## ruthenium monoaluminide in Pm-3m, no. 221, Ta dissolved, rich conditions defined by equilibrium with the elemental solids or by vacancy formation energies falling to zero, other intermetallic or compound phases disregarded
PBEsol on r2SCAN geometries results
remark: the same calculation in r2SCAN missed its lab check; this route is in doubt
activation energy for Ru-vacancy-mediated diffusion at equilibrium under Ru-rich conditions, referenced to the most stable site: 6.29 eV
equilibrium activation energy Q for diffusion via Al vacancies in the Ru-rich limit, measured from its lowest-energy site: 6.64 eV
equilibrium activation energy Q for diffusion via Ru vacancies in the Al-rich limit, measured from its lowest-energy site: 2.65 eV
activation energy for Al-vacancy-mediated diffusion at equilibrium under Al-rich conditions, referenced to the most stable site: 8.01 eV